Computed values

crystal; symmetry; system; lab value; method; remark; electron affinity [eV]
TiVO4; P-421m, tetragonal; (1 0 0) facet, slab thickness = 9.1 Å; -; r2SCAN meta-GGA; -; 5.53
CaGeSi; R3m; (11-20) surface, 9.8 Å film; -; r2SCAN meta-GGA; -; 3.15
AgAuS; Cmcm, orthorhombic; (1 0 0) facet, slab thickness = 4.5 Å; -; DFT (PBEsol); -; 3.14
MgO; Fm-3m, cubic; (0 0 1) facet, slab thickness = 4.3 Å; MgO (Fm-3m): electron affinity = 0.85 eV; DFT (PBE); -; 1.98
beta-Ag2Te; P21/c; (001) surface, 15.2 Å film; -; r2SCAN meta-GGA; -; 4.28
wurtzite GeC; -; (10-10) facet, d_slab = 14.0 Å, hydrogen termination; -; revTPSS; -; 1.95
MgZn2Te3; P3m1, trigonal; (11-20) facet, slab thickness = 8.7 Å; -; r2SCAN meta-GGA; -; 3.14
MoSi3C4; P3m1, trigonal; (11-20) facet, slab thickness = 6.2 Å; -; r2SCAN meta-GGA; -; 4.50
tetradymite-type Sb2SeTe2; R-3m; sheet, 1 layer; -; PBE+D3(BJ); -; 4.22
Hf2Sn2S3Se5; Cm; sheet, 2 layers; -; r2SCAN+rVV10; doubtful; 5.22
altaite (PbTe); -; (1 1 0) facet, slab thickness = 9.2 Å; PbTe (Fm-3m): electron affinity = 4.7 eV; HSE06 hybrid DFT; -; 3.70
baddeleyite-type TaNO; -; (0 0 1) facet, slab thickness = 5.1 Å; -; vdW-DF-cx; -; 4.91
marcasite FeTe2; Pnnm, orthorhombic; (0 0 1) facet, slab thickness = 7.8 Å; -; r2SCAN meta-GGA; doubtful; 4.77
In2SeS; R3m, rhombohedral; 2D slab, N = 3 layers; -; PBE+D3(BJ); doubtful; 5.04
SnGe2N4; P21/m, monoclinic; (0 1 0) facet, slab thickness = 6.4 Å; -; DFT (PBE); -; 5.41
ZrSSe; P-3m1; sheet, 2 layers; -; DFT (PBE); -; 5.74